First-principles data

We ran HSE06-D3(BJ)//r2SCAN+rVV10 with a ωB97M-V cluster correction on the reaction Si(SiH3)4(g) + H* → Si(SiH3)3* + SiH4(g) (exchange with a surface group; the two bonds swap partners) at a surface Si atom on (111) face of silicon capped with hydrogen atoms (1.15 nm² cell) (remark: not checked against measurements) and found that its E$_a$ from the adsorbed state is 2.56 eV, its energy of the transition state above the separated reactants is 2.06 eV, its reverse barrier from the adsorbed products is 2.87 eV and its maximum uphill energy along the full pathway through desorption, from any state to any later one is 2.56 eV.
We ran DFT-HSE06 on a Mn dopant on a Zr site (MnZr) in monoclinic zirconia [P2$_1$/c, monoclinic] (charge -1, spin 2, about C1 symmetry, nucleus: O with 1 Mn at 1.89 Å and 2 Zr at 2.06 to 2.15 Å, 1.89 Å from the atom with the most spin) and found that its p contribution to the site's PAW-sphere spin magnetisation is -0.014 electrons.
We ran r2SCAN+rVV10 on F adsorbed on clean Rh(100), coverage 10.5 nm⁻² (1.15 nm² cell) (remark: from a provisional projection; its electronic state is in doubt) and found that its pre-modification mean ICOHP of the Rh-Rh back bonds that survive, at surface Rh that becomes bonded to 1 added F is -1.33 eV and its average back-bond ICOHP to Rh after surface modification (unbroken bonds, surface Rh with 1 added F) is -1.27 eV.
When the aqueous cleavage of the Si-Ge bond of Si(GeH3)2(OH)-GeH3 (a cluster model of SiGe) by acid hydrolysis with H3O⁺ (3 further explicit waters, etchant at 1 mol/L, an alternative to the lowest path found, associative path) is calculated with ωB97M-V/SMD//B3LYP-D4 (remark: this method missed its lab check; probably too high, as the hydronium must stay beside the bond; ωB97M-V's barriers for Ge and SiGe are far above those from measured etch rates), the Gibbs free energy barrier at 25 °C (largest rise from the reactants or any preceding minimum) is 145.4 kJ/mol.
We ran optB86b-vdW on r2SCAN geometries on a Be dopant on a Mo site (BeMo) in molybdenum disilicide [I4/mmm, tetragonal] (remark: not checked against measurements; may not be converged with the cell's size) and found that its dissolution energy of Be with elemental bulk Be and Mo as reference states is 3.79 eV.
We ran HSE06 on r2SCAN geometries on an O atom (bonded to 1 In and 2 Ga; 3.10 Å from the defect) at an O vacancy holding one H (charge -1; as H on metal; the missing O was bonded to 1 In and 2 Ga; nearest metals Ga at 1.4 Å, Ga at 1.6 Å, In at 2.4 Å, Ga at 2.9 Å and Ga at 3.4 Å) in non-crystalline In-Ga oxide of metal composition In:Ga = 1:5 (remark: such values missed their lab check; a learned potential made the glass; metals trap two of the electrons, and in HSE06 such forms are almost never as stable as charge +1) and found that its ¹⁷O quadrupolar coupling constant C_Q is 6.44 MHz.
When a metal with a share of the trapped electrons at an O vacancy holding one H (charge -1; with two electrons trapped on metals) in In-Ga-Zn oxide (amorphous, 10:1:1 metal atomic ratio) is calculated with LAK ΔSCF on r2SCAN geometries (remark: not checked against measurements; a learned potential made the glass; without the cell's charged background, about 0.2 eV higher per unit of positive charge; most sites may ionize in a larger cell; some sites aren't minima in HSE06; some sites include a lasting rearrangement of the glass; most sites are probably less stable than at charge +1), the Ga 2p XPS binding-energy shift from the element's average in the defect-free film (mean over 7 Ga-occupied sites) is -0.43 eV, the Ga 2p CLS (min. of 7 Ga sites, site BE minus average Ga BE in the defect-free film) is -0.73 eV, the Ga 2p binding energy minus its mean over Ga atoms in the defect-free film, highest of 7 sites where the atom in question is Ga is 0.03 eV, the In 3d XPS binding-energy shift from the element's average in the defect-free film (mean over 33 In-occupied sites) is -0.36 eV, the In 3d CLS (min. of 33 In sites, site BE minus average In BE in the defect-free film) is -1.10 eV and the In 3d binding energy minus its mean over In atoms in the defect-free film, highest of 33 sites where the atom in question is In is 0.07 eV.
We ran PBEsol + non-self-consistent spin-orbit coupling on rescaled r2SCAN geometries on a free-standing 1.19 nm thick (111) film of Au [Fm-3m] (5 atomic layers, with 6.8 O atoms/nm² adsorbed in an ordered layer on the top face) (remark: partly reconstructed from the ideal cut) and found that its N(E$_F$) per atom of the conductor is 0.317 states/(eV atom).